BiSe3 (P4/mmm) by r2SCAN+D3(BJ) (remark: doubtful: it includes the strain energy of another functional's geometry) → formation energy from the elements 0.25 eV/atom
face-centered cubic tantalum metal by AM05 (remark: doubtful: the cell is unstable against strain in DFT) → elastic constant C11 108.4 GPa, elastic constant C12 248.3 GPa, elastic constant C44 58.22 GPa
InGa2P2As (P3m1), at 6 GPa by r2SCAN+D3(BJ) → theoretical bandgap 0.97 eV
Mg5ZnO6 (P-6m2) by r2SCAN+D4 → electron effective mass m* 0.38 m_0